First-principles data

[rev-vdW-DF2] the reaction SiH2I2* → SiH2I* + I* on Si-terminated NbSi2(10-12) precovered with 6.5 Br per nm², 1.53 nm² cell (remark: the surface itself rearranges; the layer rearranges into a higher form than its reference, and a lower one may exist; the barrier may be too low, as DFT didn't follow the whole path): I-Si separation at the saddle point for the dissociating bond = 2.97 Å, ν‡ (magnitude of the imaginary frequency, fixed slab) = 73 cm^-1, total net Bader charge of the adsorbed species in the TS geometry = -0.21 e, ΔE_ZPE‡ for the forward reaction = -0.04 eV